Computed values

Calculations on Cr₇Ge (Pm3̄, No. 200) ((111)-plane biaxial strain: +2%, cell clamped out of plane) with mBEEF yield a mean density of states in a window of roughly ±0.2 eV centred on E_F of 0.783 states/eV per atom.

Calculations on NiBaS₂O₈ (R3̄, No. 148) with DFT (r2SCAN) yield a net magnetization of 0.2 Bohr magnetons per atom.

With BEEF-vdW, we obtain for Au₅Ge (C2/m, No. 12) (remark: doubtful: it includes the strain energy of another functional's geometry) a heat of formation of 0.1 eV/atom.

With hybrid DFT (HSE06), we obtain for MoB (I41/amd) (+2% uniaxial strain along [001]) a calculated energy gap of 0.0 eV. Experiment gives unstrained MoB (α, I41/amd) a band gap of 0 eV (metallic, no gap).

With DFT (PBEsol), we obtain for Ti₂FeTe₄ (C2/m, No. 12) (lattice fixed to that of FeCr₂Te₄) an average nearest-neighbor distance ⟨d_NN⟩ of 2.616 angstrom and an average distance from the Ti site to its 7 nearest neighbors of 2.737 angstrom.

Calculations on L12 Pt3Ag (Pm-3m) (+1% uniaxial strain along [110]) with WC (remark: doubtful) yield a mean density of states in a window of roughly ±0.2 eV centred on E_F of 0.949 states/eV per atom.

Calculations on RuMnBr₆ (C2/m, No. 12) ((010) biaxial strain, ε = -0.8%) with rev-vdW-DF2 yield a mean density of states in a window of roughly ±0.2 eV centred on E_F of 0.756 states/eV per atom, a DOS spin polarization near E_F of -15.76 %, a highest spin magnetic moment among all atomic sites of 3.863 μB, an energy difference ΔE with respect to the unstrained lattice of 0.723 meV per atom and a mean in-plane stress (negative in compression) of -0.520 GPa.

Calculations on Al₄CuMnSc₂ (Amm2, No. 38) with DFT (LDA) (remark: doubtful: it includes the strain energy of another functional's geometry) yield a heat of formation of -0.4 eV/atom.

With DFT (r2SCAN), we obtain for AuNa₄I₂Cl (P1̄, No. 2) a conduction-band effective mass of 0.37 m_0.

Calculations on HfGe₂Si₃N₈ (Cc, No. 9) with DFT (PBEsol) yield a static relative permittivity of 10.

Calculations on Al₄CuAg₃ (Pmmm, No. 47) with DFT (PBEsol) (remark: doubtful: two programs disagree under PBEsol) yield a RI at 193 nm of 0.874.

With DFT (r2SCAN), we obtain for Pb₂MnPtO₆ (R3̄, No. 148) a volume of 12 Å³ per atom.

With SevenNet-0 (machine-learned potential), we obtain for Zn₃HgBe₃Te₇ (R3m, No. 160) a bulk modulus K of 46 GPa.

With mBEEF, we obtain for C₁₆H₆Cl₂N₄ (P2₁/c, No. 14) a conduction-band effective mass of 2.74 m_0.

Calculations on Pt4Ni4Ga (I4/mmm) with DFT (PBEsol) yield a transverse sound velocity v_t of the polycrystalline aggregate of 2.432 km s⁻¹ and an elastic Debye temperature θ_D of 347.0 K.

Calculations on As₂S₃ (arsenic trisulfide) (P1̄, No. 2) with HSE06+D3 yield a calculated energy gap of 2.8 eV. Experiment gives As2S3 (amorphous, glass) an optical gap of 2.39 eV (approximate).